Computed values

| compound | symmetry | case | method | remark | lowest plasmon energy for the most conductive or the average polarisation [eV] |
|---|---|---|---|---|---|
| orthorhombic BaNb2O5 | Pmma | - | r²SCAN, for the best-conducting or the mean polarisation | - | 1.96 |
| Na2ReP2 | Ibam | - | r²SCAN+rVV10, for the best-conducting or the mean polarisation | - | 6.65 |
| rhombohedral Hf4CN3 | R-3m | - | r²SCAN, for the best-conducting or the mean polarisation | above a zero of ε1 at 2.89 eV that is too damped to count | 19.30 |
| tetragonal BaCd2In2 | I4/mmm | wavelength: 300, thickness: 10 | PBEsol, for the best-conducting or the mean polarisation | - | 9.34 |
| cubic Li2SnSb | Fm-3m | - | r²SCAN, for the best-conducting or the mean polarisation | - | 3.86 |
| tetragonal SrCu2As2 | I4/mmm | - | r²SCAN, for the best-conducting or the mean polarisation | - | 2.94 |
| orthorhombic CaNiGe | Pnma | wavelength: 350, thickness: 10 | PBEsol, for the best-conducting or the mean polarisation | above a zero of ε1 at 1.81 eV that is too damped to count | 14.44 |
| Ca3Pd2PtP3 | P-62m | wavelength: 865, thickness: 10 | r²SCAN, for the best-conducting or the mean polarisation | - | 3.69 |
| hexagonal Y2CuSi3 | P6/mmm | - | r²SCAN, for the best-conducting or the mean polarisation | above a zero of ε1 at 0.85 eV that is too damped to count | 15.67 |
| D019 Mg3Sn | - | - | r²SCAN, for the best-conducting or the mean polarisation | - | 12.52 |
| AcAu2 | P6/mmm | wavelength: 633, thickness: 10 | PBE, for the best-conducting or the mean polarisation | - | 2.81 |
| hexagonal BaMg2Al3 | P6/mmm | wavelength: 250, thickness: 10 | PBEsol, for the best-conducting or the mean polarisation | above a zero of ε1 at 1.26 eV that is too damped to count | 11.04 |
| hexagonal CaB3C3 | P-62m | - | r²SCAN+rVV10, for the best-conducting or the mean polarisation | - | 1.99 |
| tetragonal Li2HgIn2 | I4/mmm | - | r²SCAN+rVV10, for the best-conducting or the mean polarisation | - | 10.90 |
| tetragonal CaPt2Ge2 | I4/mmm | - | r²SCAN, for the best-conducting or the mean polarisation | - | 15.06 |
| trigonal ScGa3Al2 | P-3m1 | - | r²SCAN, for the best-conducting or the mean polarisation | - | 15.11 |